DFT results

crystal & symmetry & system & functional & remark & result \\
\hline
gas-phase dissociation WOCl4(NHMe2) → WCl4(NHMe2) + O & - & - & PBE0-D3(BJ)//ωB97X-D3(BJ) & not checked against measurements & bond dissociation energy at 0 K 5.59 eV \\
amorphous HfO2 with an initial OH density of 6.7 × 10¹⁴ cm⁻², after adsorbing 0.8 × 10¹⁴ HCl cm⁻² & - & reaction HCl(g) → HCl(surface, split or whole), 1.20 nm² slab cell & RPBE//r2SCAN+rVV10 & not checked against measurements; a rebuilt layer, which a real surface needn't reach; one patch of a glass that a learned potential made & mean reaction energy (from zero up to this coverage) -0.54 eV \\
amorphous oxide with a metal composition of In:Ga:Zn = 3:1:2 & - & In atom (bonded to 5 O at 2.08 to 2.23 Å), defect-free quenched configuration #4 & r2SCAN with semicore states & such values missed their lab check, which had only other elements; a learned potential made the glass; the sign means little, as η is near 1 & quadrupole coupling C_Q of ¹¹⁵In 165 MHz \\
F-transfer step from adsorbed WF3 to the W(110) surface, WF3* → WF2* + F* & - & - & r2SCAN+rVV10//rev-vdW-DF2 & this method puts whole depositions too far uphill & reaction energy (each species adsorbed separately) -0.02 eV \\
an isolated pair of neutral Br and Rh atoms & - & lowest electronic state found & scalar-relativistic r2SCAN & - & energy of the next electron configuration found above the lowest (0.3 Å apart) 0.91 eV; energy of the next electron configuration found above the lowest (1 Å apart) 0.17 eV; energy of the next electron configuration found above the lowest (1.1 Å apart) 0.14 eV; energy of the next electron configuration found above the lowest (1.2 Å apart) 0.51 eV; energy of the next electron configuration found above the lowest (1.3 Å apart) 0.89 eV; energy of the next electron configuration found above the lowest (1.5 Å apart) 0.97 eV \\
compacted amorphous SiO2 & - & one triplet O2 molecule, at the bottleneck of one simulation cell, in a ring of 10 Si and 10 O, centered 1.98 Å from the nearest atom of the unperturbed glass, shortest O–O contact 2.37 Å & transition-state theory on r2SCAN+rVV10 & not checked against measurements; the glass is a bond-switching model; the search can miss sites where the gas takes an electron or reacts; uncertain by an order of magnitude or more; a real film may be far more permeable & log10 of the permeability in mol/(m s Pa) (that cell's, dilute gas, 25 °C) -43.0; log10 of the permeability in mol/(m s Pa) (that cell's, dilute gas, 200 °C) -32.8; log10 of the permeability in mol/(m s Pa) (that cell's, dilute gas, 400 °C) -27.6; log10 of the permeability in mol/(m s Pa) (that cell's, dilute gas, 900 °C) -22.3 \\
the Σ3 (55-7)/(-1-13)[1-10] asymmetric tilt grain boundary in diamond-cubic Ge & - & - & DFT-r2SCAN & a lower structure may exist; may depend on the cell's size & shortest Ge-Ge distance 2.40 Å \\
vacuum-separated ZrO2 (011) slab containing 16 cation planes and constructed from the non-centrosymmetric orthorhombic structure (space group Pca2_1) & - & polar axis along c, clean surfaces, labeled by the as-cut polarization & r2SCAN+rVV10 & not checked against measurements; the film left that phase as it relaxed, and what it became depends on the search & effective coordination number in cation layer 13 (counted from the polarization's positive face) 6.4; effective coordination number in cation layer 14 (counted from the polarization's positive face) 6.2; effective coordination number in cation layer 15 (counted from the polarization's positive face) 6.5; effective coordination number in cation layer 16 (counted from the polarization's positive face) 5.6 \\
InGaZnO4 with an amorphous structure & - & O atom (neighbours Ga at 1.83 Å (which has 4 O), Ga at 1.92 Å (4 O), In at 2.28 Å (4 O); 2.8 Å from the defect) at an O vacancy (charge 0; the missing O was bonded to 2 In and 2 Ga; nearest metals In at 1.6 Å, Ga at 2.0 Å, Ga at 2.4 Å, In at 2.6 Å and Zn at 2.9 Å), spectrum broadened by 1 eV, photon energies calibrated using the experimental ZnO peak & LAK with a full core hole on r2SCAN geometries & such values missed their lab check; a learned potential made the glass & onset of the O K-edge absorption (where the cross-section reaches 0.25 Mb) 531.15 eV; centroid of the O K-edge absorption (over 528 to 548 eV) 538.59 eV; peak energy of the O K-edge absorption (1st of 3 peaks) 533.3 eV; peak energy of the O K-edge absorption (2nd of 3 peaks) 536.8 eV; peak energy of the O K-edge absorption (3rd of 3 peaks) 540.9 eV \\
Si & Fd-3m & recoiling Si atom, bonded to 4 Si, 144-atom cell at 0 K, kicked about 3° off [110], 37° from pointing at a bonded neighbour, on a line that passes 0.2 Å from the Si atom 3.8 Å ahead & r2SCAN molecular dynamics & not checked against measurements; may be too low, as the damage wasn't relaxed; from the kinematics of one head-on collision with a free atom & minimum Xe ion energy to give the threshold recoil (for any lasting damage) 23.6 eV; minimum electron energy to give the threshold recoil (for any lasting damage) 153 keV \\
ZrHfO4 & Pc, #7 & Hf vacancy (V_{Hf}), polar o-phase, (001) planes stacked Hf/Zr/Hf/Zr, q = -2 & DFT-r2SCAN & such values missed their lab check & initial-state O 1s binding-energy shift from the perfect crystal (one atom 1.7 Å from the defect's centre) 1.01 eV; initial-state O 1s binding-energy shift from the perfect crystal (one atom 2.1 Å from the defect's centre) 1.78 eV; initial-state O 1s binding-energy shift from the perfect crystal (one atom 2.3 Å from the defect's centre) -1.04 eV; initial-state O 1s binding-energy shift from the perfect crystal (mean over 2 atoms 2.4 Å from the defect's centre) -0.92 eV; initial-state O 1s binding-energy shift from the perfect crystal (mean over 2 atoms 2.5 Å from the defect's centre) -0.86 eV; initial-state O 1s binding-energy shift from the perfect crystal (one atom 3.3 Å from the defect's centre) -0.18 eV \\
amorphous TiO2 surface with an OH density of 4.1 nm⁻² & - & reaction O-H* + TiCl4 → O-TiCl3* + HCl at a full inhibitor layer of bis(dimethylamino)dimethylsilane (bound by SiMe2(NMe2)2 + H* → SiC4H12N* + C2H7N; 2.0 per nm²), in-plane cell area 1.46 nm² & optB88-vdW//r2SCAN+rVV10 & not checked against measurements; one patch of a glass that a learned potential made & reaction energy (from the separated reactants to the separated products) 0.30 eV \\
a-HfO2/a-InGaZnO4 interface with a nearby oxygen vacancy & - & 0.1 Å into the amorphous InGaZnO4 from interface 2, total charge +2, reaction: H in the O vacancy + H on a nearby anion → the vacancy + H2 & HSE06 + transition-state theory with a kT/h prefactor & one path at one site in one model; the reactants have a lower arrangement; not checked against measurements & log10 of the zero-point-corrected forward rate per second (at 125 °C) 4.7; log10 of the zero-point-corrected forward rate per second (at 400 °C) 8.3 \\
the gas-phase reaction SeCl(NMe2) → SeCl + NMe2 & - & - & ωB97M(2)//PBE0-D3(BJ) & not checked against measurements & bond dissociation enthalpy at 298 K 240.1 kJ/mol \\
CaF2 & Fm-3m, #225 & fluorite structure, uniaxial tension along [100], all other stress components relaxed & DFT-r2SCAN & - & Young's modulus (at small strain) 151 GPa \\
zinc-blende GaP & F-43m & vacancy of Ga next to a vacancy of P, charge -1, spin 1/2, about Cs symmetry, nucleus: P with 4 Ga at 2.36 to 2.37 Å, 5.84 Å from the atom with the most spin, mean of 2 alike & DFT-HSE06 & this charge is never the stable one & net spin on the atom (in its Voronoi cell) 0.008 electrons; net s spin on the atom (in its PAW sphere) 0.001 electrons; net p spin on the atom (in its PAW sphere) 0.004 electrons \\
fivefold site of GaF3(01-12) & - & reaction Ga* + 3 F* + 3 CH3OH(g) → Ga vacancy + Ga(OCH3)3(g) + 3 HF(g) at a top Ga atom (originally bonded to 5 F), 2.01 nm² slab cell & ωB97M-V//r2SCAN+rVV10 & r2SCAN+rVV10 missed its lab check on which materials etch & overall reaction energy per atom removed 5.34 eV \\
Ir(111) (clean surface) & - & inhibitor layer of aniline (bound by aniline → aniline*), surface cell area 1.59 nm², 0.6 molecules nm⁻² & transition-state theory on rev-vdW-DF2//r2SCAN+rVV10 & r2SCAN+rVV10 missed its lab check on layers' densities and losses & log10 of the rate constant of molecular desorption in s⁻¹ (150 °C) -8.7; log10 of the rate constant of molecular desorption in s⁻¹ (250 °C) -3.1; log10 of the rate constant of molecular desorption in s⁻¹ (350 °C) 0.7; log10 of the rate constant of molecular desorption in s⁻¹ (450 °C) 3.4 \\
gaseous IrI(CO) & - & name: carbonyliodoiridium & binary-encounter-Bethe (BEB) theory on Hartree-Fock orbitals with an ωB97M-V threshold & not checked against measurements; Hartree-Fock's electronic state may differ from DFT's; a ground state's spin is unsure & peak total electron-impact ionization cross section 13.4 Å²; electron energy at the peak of the ionization cross section 65 eV \\
AlN(10-10) with full NH2 coverage of the surface Al sites and full H coverage of the surface N sites (one per site) & - & reaction N-H* + N-AlMe(OiPr)* → (N)2Al(OiPr)* + CH4 (later ligand exchange; following N-H* + AlMe2(OiPr) → N-AlMe(OiPr)* + CH4; the grafted Al is bonded to one N and one NH2 of the surface), in-plane supercell area 0.93 nm² & r2SCAN+rVV10 & - & zero-point correction to the activation barrier -0.12 eV \\
gas-phase dissociative electron attachment e⁻ + Si2H5(NiPr2) → SiH3SiHN(CH(CH3)2)2⁻ + H & - & parent molecule: (diisopropylamino)disilane & ωB97M-V//ωB97X-D3(BJ) & not checked against measurements & thermochemical threshold energy at 0 K 2.11 eV \\
cubic In2O3 (space group Ia-3) in which F replaces 2.08% of the O atoms (9.5×10²⁰ cm⁻³) & - & periodic dopants in the neutral charge state, lattice vectors of the r2SCAN-relaxed undoped host, spin-orbit effects omitted & LAK on r2SCAN geometries & not checked against measurements & band velocity relative to the undoped band's (corrected for the array's band folding, at the Fermi surface) 0.99; spectral weight kept by the unfolded band (at the Fermi surface) 98 %; share of the band on F (at the Fermi surface) 0.5 %; share of the band on the replaced atom before doping (at the Fermi surface) 0.9 % \\
Si2N2O & Cmc21, #36 & Ge diffusing interstitially, path: the lowest for long-range travel along one line, charge +2 & DFT-PBEsol & not checked against measurements & lowest principal value of the saddle's elastic dipole less the ground state's orientation average (positive if it expands the crystal) -1.1 eV; middle principal value of the saddle's elastic dipole less the ground state's orientation average (positive if it expands the crystal) -1.0 eV; highest principal value of the saddle's elastic dipole less the ground state's orientation average (positive if it expands the crystal) 9.0 eV \\
rutile TiO2 & - & (001) film strained to 50% of the lattice mismatch with IrO2, space group P42/mnm, ideal rutile axes with a ≤ b & PBEsol on r2SCAN+rVV10 geometries & this method missed its lab check & optical permittivity along a 7.53; optical permittivity along b 7.53; optical permittivity along c 8.76 \\